DFT results

Ta4NiAs (space group I422) | r2SCAN | total magnetic moment per atom: 0.00 μ_B/atom
Bi1 Hf2 O8 Y1 (space group P-1, No. 2) | PBEsol | total magnetic moment per atom: 0.00 μ_B/atom
O5 Si1 Zn2 (space group Imm2, No. 44) | r2SCAN | total magnetic moment per atom: 0.00 μ_B/atom
Ni1 P1 Ta4 (space group P4/nbm, No. 125) | r2SCAN | total magnetic moment per atom: 0.00 μ_B/atom
La1 O6 Sc1 Si1 Sr1 (space group F-43m, No. 216) | r2SCAN | total magnetic moment per atom: 0.00 μ_B/atom
HgTe (space group P3221) | r2SCAN+rVV10 | total magnetic moment per atom: 0.00 μ_B/atom
orthorhombic molybdenum nickel boride | r2SCAN | total magnetic moment per atom: 0.00 μ_B/atom
Mg2 Si2 Th1 (space group P4/mmm, No. 123) | r2SCAN | total magnetic moment per atom: 0.00 μ_B/atom
Ca3MgHf3ZrO12 (space group P1) | r2SCAN | total magnetic moment per atom: 0.00 μ_B/atom
Al1 Mn2 W1 (space group Fm-3m, No. 225) | r2SCAN | total magnetic moment per atom: 1.29 μ_B/atom
B6 Mo5 (space group Cmmm, No. 65) | r2SCAN | total magnetic moment per atom: 0.00 μ_B/atom
B6 Re2 Ti5 (space group Cmmm, No. 65) | r2SCAN | total magnetic moment per atom: 0.00 μ_B/atom
Al1 Hf1 Ni1 (space group P-62m, No. 189) | r2SCAN | total magnetic moment per atom: 0.00 μ_B/atom
ZnBe3O4 (space group I-42m) | r2SCAN | total magnetic moment per atom: 0.00 μ_B/atom
zinc-blende cobalt mononitride | r2SCAN | total magnetic moment per atom: 0.00 μ_B/atom
magnesium orthogermanate (Mg2GeO4) (space group Fd-3m, No. 227) | r2SCAN | total magnetic moment per atom: 0.00 μ_B/atom
Ge2 Ni9 Ti1 (space group P-3m1, No. 164) | r2SCAN | total magnetic moment per atom: 0.00 μ_B/atom
cubic antiperovskite Ca3SnO | r2SCAN | total magnetic moment per atom: 0.00 μ_B/atom
Ti2FeSb2 (space group P-6m2) | r2SCAN (remark: the magnetic order is undecided) | total magnetic moment per atom: 0.00 μ_B/atom
N1 P3 Zn6 (space group P42/nmc, No. 137) | r2SCAN | total magnetic moment per atom: 0.00 μ_B/atom
Sc2NbMoC3H (space group R3m, No. 160) | r2SCAN | total magnetic moment per atom: 0.00 μ_B/atom
cubic boron nitride | HSE06+D3 | total magnetic moment per atom: 0.00 μ_B/atom
N3 Sn1 Ti6 (space group P63/mmc, No. 194) | r2SCAN | total magnetic moment per atom: 0.00 μ_B/atom
Mg5Al2Te8 (space group I-4m2) | r2SCAN+rVV10 | total magnetic moment per atom: 0.00 μ_B/atom